DFT results

missing O atom with H added, near the boundary of amorphous HfO$_{2}$ on amorphous SiO$_{2}$ (within non-crystalline HfO$_{2}$, 2.7 Å from interface no. 1) was studied in r2SCAN (remark: one site in one model; a metastable level in HSE06; the glass itself may hold the carrier; includes a wider rearrangement of the stack; the same calculation in HSE06 missed its lab check), where its (0/-1) charge transition level above the VBM of amorphous HfO$_{2}$ equals 3.57 eV.